DFT results

1. Ba4O3 (R-3m, No. 166): isotropic Eliashberg theory in r2SCAN superconducting transition temperature from isotropic Eliashberg theory 0.1 K
2. Bi2PbTe2S2 (R-3m, No. 166): HSE06+D3 computed direct gap Eg^dir 0.55 eV, crystal density 7.89 g/cm^3, ΔE vs. competing phases 0 meV/atom [measured: Bi2PbTe2S2 (aleksite, trigonal): density = 7.8 g/cm³ (calculated from X-ray cell)]